With DFT-LDA, we obtain for F_Cl (site 2 of 2) in AgCl6Na2Pb in R3, no. 146 (on 1 of 24 sublattice sites) (remark: doubtful: the cells may differ in a second way, such as a distortion that only some of them made, so their differences needn't come from the stated change) a density of electronic states g(E) within roughly 0.4 eV on either side of the Fermi level of 0.270 states/eV per atom. Calculations on C_N (site 4 of 4) in N3Nb2Ta in Imm2, no. 44 (on 1 of 12 sublattice sites) with HSE yield a density of electronic states g(E) within roughly 0.4 eV on either side of the Fermi level of 0.205 states/eV per atom. With optB88-vdW, we obtain for Vac_Ge^{×} (site 3 of 7) in Ge11Sn in Pmm2, no. 25 (24-atom host supercell, Ge-rich regime) (remark: doubtful: it includes the strain energy of another functional's geometry) an E_f of 0.9 eV. Calculations on Ti_Zr (site 3 of 4) in C2HfN3Zr4 in I4mm, no. 107 (on 1 of 20 sublattice sites) with HSE yield a ΔE_sub of 0.3 eV. With r2SCAN+D3(BJ)+SOC, we obtain for the Ag2GeK2S4 (001) surface in Fddd, no. 70 (20.7 Å thick) (remark: doubtful: it includes the strain energy of another functional's geometry) a surface energy σ of 0.3 J m⁻². Calculations on the Fe2Ni2Pd (100) surface in P4/mbm, no. 127 (6.7 Å thick) with GGA-PBEsol yield a nearest-neighbor distance averaged over all atoms of 2.410 Å, a film thickness measured between the outermost atomic centers of 5.412 Å and a smallest interatomic separation of 2.346 Å. Calculations on Au4CdSb3 in Cmmm, no. 65 with GGA-PBEsol yield a density of electronic states g(E) within roughly 0.4 eV on either side of the Fermi level of 0.456 states/eV per atom. With HSE, we obtain for Cl2FRb in P4/mmm, no. 123 a mean atomic volume of 28 Å^3/atom.